Calculations on monoclinic Hf4BCS2 [P2/m] with r2SCAN meta-GGA yield a states at the Fermi level of 0.28 per eV per atom.

Calculations on orthorhombic CuMgO2 [Cmmm] with r²SCAN+U yield an electrons per atom (filled shells, Cu 3d) of 9.3, a band centre from the Fermi level (filled shells, Cu 3d) of -3.67 eV, an electrons per atom (filled shells, O 2p) of 5.3 and a band centre from the Fermi level (filled shells, O 2p) of -3.22 eV.

Calculations on triclinic C11H15BF2 [P-1] with r²SCAN+rVV10 yield an elastic constant (C45) of -2.0 GPa, an elastic constant (C46) of -4.3 GPa and an elastic constant (C56) of -1.6 GPa.

Calculations on monoclinic K2Cr3Cl2F6 [P2_1/c] with r²SCAN+U yield a shear modulus of 16.8 GPa, a Young's modulus of 44.2 GPa, a Poisson ratio of 0.31, a density of 3.03 g/cm³, a hydrostatic bulk modulus of 37.7 GPa and a universal anisotropy index of 1.8.

With r2SCAN meta-GGA, we obtain for tetragonal ScTiFe2 [P4/mmm] a quadrupole coupling size (Ti) of 17.6 MHz, a highest NQR line (Ti) of 3.77 MHz, a field gradient Vzz (Fe) of 2.12 ×10²¹ V/m² and a field gradient's asymmetry (Fe) of 0.00.

With r²SCAN+rVV10, we obtain for orthorhombic RuOCl2 [Immm] an electron mass within layers of 0.32 m_e, an electron density of states mass of 6.5 m_e, an effective density of conduction states at 300 K of 4.2e+20 per cm³, a distance to the next conduction band of its spin of 0.00 eV, a hole mass of 0.56 m_e and a hole mass within layers of 0.38 m_e.

With r2SCAN meta-GGA, we obtain for hexagonal Nb4SnC2N [P-6m2] an interband ε2 (0.5 eV) of 89, an interband ε2 (0.75 eV) of 58, an interband ε2 (1 eV) of 42, an interband ε2 (1.25 eV) of 25, an interband ε2 (1.5 eV) of 16 and an interband ε2 (2 eV) of 20.

Calculations on Cs2CdCrBr6 [I4/mmm] with r²SCAN+U+rVV10 yield an electron effective mass of 0.52 m_e.

With r²SCAN+rVV10, we obtain for Pd5InSe2 [I4/mmm] a unscreened plasma energy of free electrons of 2.94 eV, a least unscreened plasma energy over polarisations of 1.87 eV, a lowest plasmon of 4.61 eV, a width of clear window above plasmon of 0.00 eV, a plasmonic quality −ε1/ε2 at 633 nm of 0.24 and a sunlight absorbed by an opaque piece of 41 %.

With r²SCAN+U, we obtain for triclinic Na2CdFeCl6 [P1] a theoretical least direct gap of 3.16 eV.

With HSE06 hybrid DFT, we obtain for monoclinic C19H13IN2O2 [P2_1] a theoretical band gap of 3.5 eV.

With r2SCAN meta-GGA, we obtain for cubic HfFe4Ga [F-43m] a site moments (Hf) of -0.53 μB, a site moments (Fe) of 2.34 μB and a site moments (Ga) of -0.12 μB.

Calculations on trigonal NaEuGdH6 [P3] with r2SCAN meta-GGA yield a nearest neighbours (Gd–H) of 2.25 Å, a nearest neighbours (Na–H) of 2.31 Å and a nearest neighbours (Eu–H) of 2.39 Å.

With r²SCAN+U, we obtain for monoclinic Na2CaCoF6 [P2_1/c] a theoretical least direct gap of 4.08 eV.

With r2SCAN meta-GGA, we obtain for monoclinic ZrPdAu4 [C2/m] a states at the Fermi level of 0.30 per eV per atom.

Calculations on cubic Ba2HfVS6 [Fm-3m] with r2SCAN meta-GGA yield a density of 5.02 g/cm³.